DFT results

compound, symmetry, theory, result
cubic elpasolite LaLiCs₂Br₆, -, HSE, computed least direct gap 5.32 eV
InRuMnCr, "F-43m, #216", r²SCAN, bulk modulus 132 GPa
TaNbS, P4/nmm, r²SCAN+rVV10, density 9.87 g/cm³; cohesive energy 6.77 eV/atom; states at Fermi level 0.632 per eV per atom
Ta₉Si₄B, "Fmmm, #69", r²SCAN, net moment 0.0 μB/atom